crystal  space group  case  measured  theory  remark  result
Mg$_{2}$CdTe$_{3}$  Cc, no. 9  atoms: as cut, against: water  -  G0W0 from r²SCAN  -  bandgap calculated with G0W0 3.26 eV
Bi$_{4}$As$_{3}$Te(10$\bar{1}$) surface  Pm, no. 6  -  -  RPBE  -  specific surface energy 0.12 J/m^2
CaVSiO5  C2/c  -  -  r²SCAN+U  -  bulk modulus 141 GPa
WMo$_{2}$O$_{6}$  P4$_{2}$/mnm, no. 136  -  -  r²SCAN+U  -  volume per atom 11.9 Å³/atom
Ni$_{2}$As(10$\bar{1}$1) surface  P$\bar{6}$2m, no. 189  -  -  the study of adsorption in HSE06 (starting from r²SCAN's structures)  -  HSE06 ΔE$_{ads}$(C) 2.565 eV; HSE06 adsorption energy of CH$_{3}$ 0.58 eV; HSE06 adsorption energy of C relative to that of CH$_{3}$ 1.99 eV
AsSe  Pbcn, no. 60  -  -  r²SCAN+D4  -  exfoliation energy 24.5 meV/Å²; E$_{exf}$ (no vdW term) 11.49 meV/Å²
β-Ta(210) surface  P4$_{2}$/mnm, no. 136  -  Ta (bcc, Im-3m): mean surface energy = 2.8 J/m²  DFT-r2SCAN  -  specific surface energy 2.85 J/m^2
Pb$_{16}$CuZr$_{12}$Ti$_{3}$O$_{48}$  P1, no. 1  -  -  DFT-r2SCAN  the magnetic order is undecided  maximum magnetic moment on an individual atom 1.02 μ_B; magnetic polarization J 0.02 T; Fermi-level spin polarization magnitude 16 %; lowest energy among non-FM spin configurations, referenced to FM 0.0 meV per magnetic atom